Simulation summary

Within HSE06+D3(BJ), WMoS2Se2 in #26 (remark: doubtful) is found to have an average electron effective mass of 0.60 mₑ. Within LDA, Zn4Ge4TeSe3 in #156 is found to have an average DOS within approximately ±0.4 eV of the Fermi level of 0.343 states/eV per atom. Within SCAN+rVV10, the point defect Sn_{Pd} (site 1 of 2) in D022 NbPd3 (sublattice concentration 1/27) is found to have an average DOS within approximately ±0.4 eV of the Fermi level of 0.469 states/eV per atom. Within r2SCAN, a neutral Xe interstitial in Cu2InAlSSe3 in P1 (40-atom cell) is found to have a greatest distance moved by any host atom of 1.804 angstrom. Within HSE06, the (11-20) surface of CdZn2STe2 in P3m1 (8.5 Å film) is found to have a mean nearest-neighbour (NN) spacing of 2.488 angstrom, a slab thickness d between the centres of the outermost atoms of 6.976 angstrom and a shortest interatomic contact of 2.265 angstrom. Within PBEsol, the (10-11) surface plane of Mn3Ge in #194 (6.0-Å-thick slab) (remark: doubtful) is found to have a magnetization M of 1.01 Bohr magnetons per atom. The neutral point defect V_{Ni} in NiCN2 in #63 (32-atom simulation cell) was studied in r2SCAN (remark: doubtful), where its net magnetic moment of the simulation cell (spin only) equals 0.037 Bohr magnetons. The neutral point defect N_{i} in Pt9Sn2Sb in #123 (24-atom simulation cell) was studied in HSE06, where its average DOS within approximately ±0.4 eV of the Fermi level equals 0.278 states/eV per atom. The neutral point defect V_{Al} in Ti4AlSnC2 in #187 (32-atom supercell, referenced to the pure elements) was studied in PBEsol, where its E_form equals 3.01 eV. Within r2SCAN, Nb2TiVS8 in #65 is found to have a formation energy of -1.11 eV per atom. Within PET-OMat-S (machine-learned potential), the point defect Eu_{Ca} in SrCa2Mg9 in #166 (sublattice concentration 1/8) is found to have a substitutional energy of -0.03 eV. Within LDA, the (100) surface plane of SrMgPd in #62 (15.0-Å-thick slab) is found to have an electron work function of 3.83 eV.